Computed values

tetragonal BiOBr in P4/nmm, sheet, 1 layer
functional: rVV10
cleavage energy: 0.37 J m⁻²